Simulation summary

Task: estimate the DFT-r2SCAN result for the (110) surface of TiIrZn2 (space group F-43m) (6.5 Å film) (remark: doubtful: the cell's symmetry or starting geometry may have kept it from a lower structure).
Answer: specific surface energy 1.69 J/m²

Q: What does DFT (LDA) give for the (110) surface of InBN2 (space group I-42d) (6.3 Å film) (remark: doubtful: it includes the strain energy of another functional's geometry)?
A: The specific surface energy is 1.54 J/m².

Q: What does HISS give for the (010) surface of YO2 (space group C2/m) (5.6 Å film) (remark: doubtful: it includes the strain energy of another functional's geometry)?
A: The specific surface energy is 1.55 J/m².

Task: estimate the DFT-HSE06 result for the (010) surface of Ge3SiC (space group Cm) (3.7 Å film) (remark: doubtful: it includes the strain energy of another functional's geometry).
Answer: specific surface energy 0.75 J/m²

Q: What does DFT-PBEsol give for the (110) surface of Ag2Cu3Al8 (space group Cmmm) (6.8 Å film)?
A: The specific surface energy is 1.15 J/m².

Q: What does optPBE-vdW give for the (10-10) surface of CoPtCu4 (space group P-3m1) (9.0 Å film) (remark: doubtful: it includes the strain energy of another functional's geometry)?
A: The specific surface energy is 1.65 J/m².

Q: What does SOGGA give for the (010) surface of ScTeSe (space group Cmcm) (7.2 Å film) (remark: doubtful: it includes the strain energy of another functional's geometry)?
A: The specific surface energy is 0.72 J/m².

Task: estimate the DFT-HSE06 result for the (010) surface of Ge3SiC4 (space group Cm) (9.8 Å film) (remark: doubtful: it includes the strain energy of another functional's geometry).
Answer: specific surface energy 1.13 J/m²

Task: estimate the MACE-MPA-0 (machine-learned potential) result for the (110) surface of Li2O (space group P42/mnm) (12.1 Å film).
Answer: specific surface energy 0.64 J/m²

Task: estimate the DFT-PBEsol result for the (100) surface of Zr4N3 (space group I4/mmm) (11.4 Å film).
Answer: specific surface energy 1.67 J/m²

Task: estimate the DFT-HSE06 result for the (10-10) surface of Y2SiSe (space group R-3m) (7.0 Å film) (remark: doubtful: it includes the strain energy of another functional's geometry).
Answer: specific surface energy 1.55 J/m²

Task: estimate the DFT (LDA) result for the (010) surface of GaAlN2 (space group Pna21) (15.7 Å film) (remark: doubtful: it includes the strain energy of another functional's geometry).
Answer: specific surface energy 2.37 J/m²

Task: estimate the SevenNet-0 (machine-learned potential) result for the (10-10) surface of TiNiSi (space group P-62m) (15.7 Å film).
Answer: specific surface energy 2.33 J/m²

Q: What does PET-OMAD-S (machine-learned potential) give for the (10-10) surface of Pt2Pd7 (space group P-62m) (6.6 Å film)?
A: The specific surface energy is 1.62 J/m².

Task: estimate the DFT-r2SCAN result for the (110) surface of ScZrRuIn (space group P4mm) (4.5 Å film).
Answer: specific surface energy 1.44 J/m²

Q: What does DFT-PBEsol give for the (111) surface of Ba2OsH6 (space group Fm-3m) (9.2 Å film)?
A: The specific surface energy is 0.42 J/m².

Q: What does r2SCAN+D3(BJ)+SOC give for the (11-20) surface of La2PdAgGe2 (space group P-6m2) (6.6 Å film) (remark: doubtful: it includes the strain energy of another functional's geometry)?
A: The specific surface energy is 1.46 J/m².

Q: What does DFT-HSE06 give for the (001) surface of MgTi4O8 (space group F-43m) (8.4 Å film) (remark: doubtful: it includes the strain energy of another functional's geometry)?
A: The specific surface energy is 0.66 J/m².

Task: estimate the r2SCAN+SOC result for the (110) surface of AuZn2Ga (space group P4/mmm) (7.4 Å film).
Answer: specific surface energy 0.48 J/m²

Q: What does DFT-PBEsol give for the (10-10) surface of LaPtPdIn (space group P63mc) (8.0 Å film)?
A: The specific surface energy is 1.46 J/m².

Task: estimate the DFT-r2SCAN result for the (110) surface of La2AsSe (space group P4/mmm) (15.2 Å film).
Answer: specific surface energy 0.61 J/m²

Q: What does BLYP give for the (10-11) surface of zeta-V4C3 (12.5 Å film) (remark: doubtful: it includes the strain energy of another functional's geometry)?
A: The specific surface energy is 2.88 J/m².

Q: What does TPSS give for the (11-20) surface of Zn3S2Se (space group P3m1) (5.8 Å film) (remark: doubtful: it includes the strain energy of another functional's geometry)?
A: The specific surface energy is 0.38 J/m².

Task: estimate the DFT-r2SCAN result for the (001) surface of Mg4CuGa (space group C2/c) (4.8 Å film).
Answer: specific surface energy 0.91 J/m²

Q: What does r2SCAN+SOC give for the (010) surface of Na6CdGe2 (space group C2/m) (10.4 Å film)?
A: The specific surface energy is 0.45 J/m².

Q: What does PET-MAD-S 1.6 (machine-learned potential) give for the (001) surface of Sc4CSn2 (space group I4/mmm) (7.4 Å film)?
A: The specific surface energy is 0.78 J/m².

Q: What does DFT (LDA) give for the (10-11) surface of Mg4YCu2 (space group R-3m) (12.2 Å film) (remark: doubtful: it includes the strain energy of another functional's geometry)?
A: The specific surface energy is 1.03 J/m².

Task: estimate the MEAM (force field) result for the (001) surface of Fe5Al6 (space group Immm) (17.7 Å film).
Answer: specific surface energy 1.63 J/m²

Task: estimate the r2SCAN+SOC result for the (11-20) surface of Ru3PtAl4 (space group R-3m) (6.3 Å film) (remark: doubtful: it includes the strain energy of another functional's geometry).
Answer: specific surface energy 2.42 J/m²

Q: What does HISS give for the (110) surface of Ba5Ga2Bi5 (space group C2/m) (13.4 Å film) (remark: doubtful: it includes the strain energy of another functional's geometry)?
A: The specific surface energy is 0.49 J/m².

Task: estimate the DFT-PBEsol result for the (001) surface of Zr6NbRh5 (space group Immm) (6.9 Å film).
Answer: specific surface energy 1.78 J/m²

Task: estimate the DFT-r2SCAN result for the (0001) surface of MgSnP (space group R-3m) (9.1 Å film).
Answer: specific surface energy 0.34 J/m²